DFT results

amorphous SiO2 surface with 4.1 OH nm⁻², etch step (*O)3SiF + HF(g) + NH3(g) → (*O)2SiF2 + *OH + NH3(g) (HF breaking the Si-O back bond, with NH3 as the proton's relay), four-coordinate silicon site, initial bond distances 1.59 Å to fluorine and 1.60, 1.63 and 1.63 Å to oxygen, 1.45 nm² cell by RPBE//r2SCAN+rVV10 (remark: r2SCAN+rVV10 missed its lab check on barriers; a better way to the gas may need less; one patch of a glass that a learned potential made; one site of one small amorphous model; the reference surface relaxed to a lower form; the surface is metastable, as it has a lower form) -> max_(i<j) (Ej − Ei) along the reaction path, including desorption 0.80 eV
hydroxylated bixbyite In2O3(111), with 3.4 bridging OH per nm², reaction O-H* + Sn(tBu)(NMe2)3 → O-Sn(tBu)(NMe2)2* + HNMe2 (first ligand exchange), 1.78 nm² cell by rev-vdW-DF2//r2SCAN+rVV10 (remark: r2SCAN+rVV10 missed its lab check on barriers; the path ends above the lowest product, and the step's own rise may be far lower) -> ΔE‡_overall, largest rise from any state to a subsequent one, desorption step included 0.68 eV
outward migration of C at the Si-terminated (021) surface of C49-TiSi2, axes a < c < b, 1.2 C atoms/nm², from its most stable site up to 2.37 Å deep to that on the surface by BEEF-vdW on rescaled rev-vdW-DF2 geometries (remark: not checked against measurements; the real surface would probably be partly covered by its own adatoms) -> overall barrier height excluding zero-point energy 0.64 eV
m-HfO2(001) surface hydroxylated with 7.6 bridge-bonded OH per nm², reaction O-H* + Ta(NMe2)5 → O-Ta(NMe2)4* + HNMe2 (first ligand exchange), periodic surface cell, 1.06 nm² by r2SCAN+rVV10 (remark: this method missed its lab check on barriers; the path ends above the lowest product, and the step's own rise may be far lower) -> ΔE‡_overall, largest rise from any state to a subsequent one, desorption step included 0.23 eV